DFT results

crystal, case, theory, remark, result
"thermal-mode ALD Ir on Ir(111) (precursor: Ir(CH2CHCH2)3, co-reactant: CH3OH)", "doses: 10 Pa for 2 s then 100 Pa for 10 s, with 5 s purges", a mean-field microkinetic model on optB88-vdW//rev-vdW-DF2 (worse than guessing on published processes), "this model missed its lab check; the precursor already loosens a ligand as it lands; the model has no sink for the precursor's carbon, so any that stays limits growth; unlimited, CVD-like growth from an endless supply of gas, with solid C favoured", net Ir growth per cycle at 400 °C 1.0 atoms/nm²
"thermal ALD of IrSi on Si-terminated IrSi(011) (axes b < a < c) from IrCp(CO)2, then Si3H8", "doses: 10 Pa for 2 s then 100 Pa for 10 s, with 5 s purges", a mean-field microkinetic model on rev-vdW-DF2 (worse than guessing on published processes), "this model missed its lab check; growth from the precursor alone may be false; the precursor already loosens a ligand as it lands; the model has no sink for the precursor's carbon, so any that stays limits growth; no growth of IrSi, with solid SiC favoured; that may be false, as this functional puts deposition too far uphill", net Ir growth per cycle at 100 °C 0.00 atoms/nm²; net Si growth per cycle at 100 °C 0.00 atoms/nm²